Calculated properties

Compound  Symmetry  Functional  Reflectivity for light of wavelength 450 nm [%]  Reflectivity for light of wavelength 550 nm [%]  Reflectivity for light of wavelength 633 nm [%]  Reflectivity for light of wavelength 650 nm [%]
Sc3CoB7  Cmcm  DFT (r2SCAN)  45  42  42  42
CaMg<sub>2</sub>Pd<sub>9</sub>  P4/mmm, no. 123  DFT (r2SCAN)  55  56  54  55
Nb<sub>4</sub>GaSiC<sub>2</sub>  P-6m2, no. 187  DFT (r2SCAN)  49  48  53  53
Y<sub>4</sub>CuAg<sub>3</sub>  P4/mmm, no. 123  DFT (r2SCAN)  36  38  51  54
CaPtAuIn<sub>2</sub>  P4/nmm, no. 129  DFT (r2SCAN)  57  71  73  75
TiIr<sub>2</sub>Be  Fm-3m, no. 225  DFT (r2SCAN)  48  58  58  58
Au<sub>8</sub>ZnAl<sub>2</sub>  C2/m, no. 12  DFT (r2SCAN)  72  73  74  74
Pd8B2As  C2/m  DFT (r2SCAN)  49  49  51  52